compound, system, functional, remark, log10 of the rate constant of the reaction from the adsorbed state in s⁻¹ (250 °C)
bare TiN(100), "reaction Ru(tmm)(CO)3 → Ru(tmm)(CO)2* + CO* (Ru(tmm)(CO)3 = tricarbonyl(trimethylenemethane)ruthenium) at a full inhibitor layer of butanethiol (bound by BuSH → C4H9S* + ½ H2; 5.6 per nm²), 1.78 nm² cell, gas at 10 Pa", transition-state theory on optB88-vdW//r2SCAN+rVV10, "not checked against measurements; from a constrained structure, not a true saddle; its electronic state is in doubt; the inhibitors move aside, over an unknown barrier; the reference layer relaxed to a lower form; with estimated vibrations", -44.5
"silicon (100) surface, 2×1 dimer reconstruction, with one hydrogen atom on each dimer atom", "reaction Si-H* + Hf(MeCp)2Me(OMe) → Si-Hf(MeCp)2Me* + MeOH (Hf(MeCp)2Me(OMe) = methoxo(methyl)bis(methylcyclopentadienyl)hafnium), 1.18 nm² cell, gas at 10 Pa", transition-state theory on rev-vdW-DF2//r2SCAN+rVV10, this method missed its lab check on sticking probabilities; a lower path may exist; the saddle may be that of another motion; with estimated vibrations, -2.5
a-Si3N4 with 4.3 NH2/nm² and 4.3 NH/nm², "reaction N-H* + Hf(MeCp)2Me(OMe) → N-Hf(MeCp)2Me* + MeOH (Hf(MeCp)2Me(OMe) = methoxo(methyl)bis(methylcyclopentadienyl)hafnium) at a full inhibitor layer of acetic acid (bound by AcOH + NH2* → C2H3O2* + NH3; 4.3 per nm²), less one molecule per cell,, 1.16 nm² cell, gas at 10 Pa", transition-state theory on ωB97M-V//r2SCAN+rVV10, not checked against measurements; a spectator ligand has slipped on or left its metal; its edge-sharing tetrahedra may be unusually reactive; one patch of a glass that a learned potential made; the slab has a lower form; with estimated vibrations, -13.7
amorphous HfO2 with 6.7 OH per nm², "reaction GaMe3 → GaMe2* + Me* (GaMe3 = trimethylgallium), 1.19 nm² cell, gas at 10 Pa", transition-state theory on optB88-vdW//r2SCAN+rVV10, r2SCAN+rVV10 missed its lab check on sticking probabilities; one patch of a glass that a learned potential made; with estimated vibrations, 5.6
"amorphous Si2N2O functionalized with NH2 at 1.7/nm², OH at 3.4/nm² and NH at 3.4/nm²", "reaction O-H* + PH2(tBu) → O-PH(tBu)* + H2 (PH2(tBu) = (tert-butyl)phosphine), 1.18 nm² cell, gas at 10 Pa", transition-state theory on rev-vdW-DF2//r2SCAN+rVV10, this method missed its lab check on sticking probabilities; its edge-sharing tetrahedra may be unusually reactive; one patch of a glass that a learned potential made; the slab has a lower form; with estimated vibrations, -10.7
non-crystalline Al2O3 with 7.2 surface OH groups per square nanometer, "reaction O-H* + Ru(EtCp)2 → O-Ru(EtCp)* + EtCpH (Ru(EtCp)2 = bis(ethylcyclopentadienyl)ruthenium) at a full inhibitor layer of aniline (bound by aniline + OH* → C6H6N* + H2O; 4.5 per nm²), less one molecule per cell,, 1.11 nm² cell, gas at 10 Pa", transition-state theory on rev-vdW-DF2//r2SCAN+rVV10, "not checked against measurements; a surface atom is drawn up, over an unknown barrier; crowded by its periodic images; from a constrained structure, not a true saddle; one patch of a glass that a learned potential made; the slab has a lower form; with estimated vibrations", -31.8
clean (0001) facet of Ru, "reaction [C6H17N2Si]* + Hf(MeCp)2Me(OMe) → Me* + [C6H17N2Si]Hf(MeCp)2(OMe)* (Hf(MeCp)2Me(OMe) = methoxo(methyl)bis(methylcyclopentadienyl)hafnium) at a full inhibitor layer of bis(dimethylamino)dimethylsilane (bound by SiMe2(NMe2)2 → SiC6H17N2* + ½ H2; 1.9 per nm²), 1.57 nm² cell, gas at 10 Pa", transition-state theory on rev-vdW-DF2//r2SCAN+rVV10, not checked against measurements; an unconfirmed saddle; with estimated vibrations, -7.0
amorphous SiO2 with 4.1 OH per nm², "reaction O-H* + RuO4 → O-RuO3(OH)* at a full inhibitor layer of acetic acid (bound by AcOH + OH* → C2H3O2* + H2O; 3.4 per nm²), 1.45 nm² cell, gas at 10 Pa", transition-state theory on optB88-vdW//r2SCAN+rVV10, not checked against measurements; one patch of a glass that a learned potential made; the slab has a lower form; with estimated vibrations, -4.9
disordered RuO2 adlayer on Ru(0001) with surface OH coverage of 3.8 per nm² (model of native RuOx on Ru), "reaction AcOH → OAc* + H* (by O-H scission; AcOH = acetic acid), 1.57 nm² cell, gas at 10 Pa", transition-state theory on rev-vdW-DF2//r2SCAN+rVV10, this method missed its lab check on sticking probabilities; a lower path may exist; its electronic state is in doubt; one patch of a glass that a learned potential made; the saddle may be that of another motion; with estimated vibrations, 8.0
bare Cu(111), "reaction Ti(NMe2)4 → Ti(NMe2)3* + NMe2* (Ti(NMe2)4 = tetrakis(dimethylamido)titanium), 0.88 nm² cell, gas at 10 Pa", transition-state theory on optB88-vdW//r2SCAN+rVV10, r2SCAN+rVV10 missed its lab check on sticking probabilities; crowded by its periodic images, 5.8
bare Co(0001), "reaction Mo(MeCp)(CO)2(NO) → Mo(MeCp)(CO)2* + NO* (Mo(MeCp)(CO)2(NO) = dicarbonyl(methylcyclopentadienyl)(nitrosyl)molybdenum), 0.84 nm² cell, gas at 10 Pa", transition-state theory on optB88-vdW//r2SCAN+rVV10, r2SCAN+rVV10 missed its lab check on sticking probabilities; a higher saddle may lie on the way; other bonds change too; with estimated vibrations, 9.9
clean (110) facet of Mo, "reaction Mo(CO)6 → Mo(CO)5* + CO* at a full inhibitor layer of benzenethiol (bound by PhSH → C6H5* + S* + ½ H2; 2.0 per nm²), 1.54 nm² cell, gas at 10 Pa", transition-state theory on optB88-vdW//r2SCAN+rVV10, not checked against measurements; with estimated vibrations, 4.1
hydroxylated monoclinic ZrO2 (-111) surface with a bridging OH density of 4.5 nm⁻², "reaction [C4H8O]H* + Hf(NMe2)4 → [C4H8O]Hf(NMe2)3* + HNMe2 (Hf(NMe2)4 = tetrakis(dimethylamido)hafnium) at a full inhibitor layer of butanal (bound by butanal + H* → C4H9O*; 3.0 per nm²), less one molecule per cell,, 1.33 nm² cell, gas at 10 Pa", transition-state theory on optB88-vdW//r2SCAN+rVV10, not checked against measurements; an unconfirmed saddle; with estimated vibrations, 3.6
bare W(110), "reaction [C5H4N]* + Ru(EtCp)2 → EtCp* + [C5H4N]Ru(EtCp)* (Ru(EtCp)2 = bis(ethylcyclopentadienyl)ruthenium) at a full inhibitor layer of pyridine (bound by pyridine → C5H4N* + ½ H2; 4.7 per nm²), 1.48 nm² cell, gas at 10 Pa", transition-state theory on rev-vdW-DF2//r2SCAN+rVV10, "not checked against measurements; from a constrained structure, not a true saddle; with estimated vibrations", -42.6
"Mo native oxide, modeled as a-MoO3 with 4.1 OH/nm²", "reaction Hf(NMe2)4 → Hf(NMe2)3* + NMe2* (Hf(NMe2)4 = tetrakis(dimethylamido)hafnium) at a full inhibitor layer of ethanol (bound by EtOH + OH* → C2H5O* + H2O; 3.4 per nm²), less one molecule per cell,, 1.46 nm² cell, gas at 10 Pa", transition-state theory on optB88-vdW//r2SCAN+rVV10, "not checked against measurements; a structure isn't fully relaxed; from a constrained structure, not a true saddle; one patch of a glass that a learned potential made; with estimated vibrations", 6.8
"Cu2O(100) model of the Cu native oxide, with 5.6 bridging OH sites per nm²", "reaction Ru(C6H6)(chd) → Ru(C6H6)* + chd (Ru(C6H6)(chd) = (benzene)(1,3-cyclohexadiene)ruthenium), 1.43 nm² cell, gas at 10 Pa", transition-state theory on optB88-vdW//r2SCAN+rVV10, "r2SCAN+rVV10 missed its lab check on sticking probabilities; a lower path may exist; from a constrained structure, not a true saddle; with estimated vibrations", -13.1
non-crystalline Ta2O5 with 4.7 surface OH groups per square nanometer, "reaction O-H* + Ru(EtCp)2 → O-Ru(EtCp)* + EtCpH (Ru(EtCp)2 = bis(ethylcyclopentadienyl)ruthenium) at a full inhibitor layer of bis(dimethylamino)dimethylsilane (bound by SiMe2(NMe2)2 + H* → SiC4H12N* + C2H7N; 3.1 per nm²), 1.27 nm² cell, gas at 10 Pa", transition-state theory on ωB97M-V//r2SCAN+rVV10, "not checked against measurements; from a constrained structure, not a true saddle; one patch of a glass that a learned potential made; the slab has a lower form; with estimated vibrations", -49.8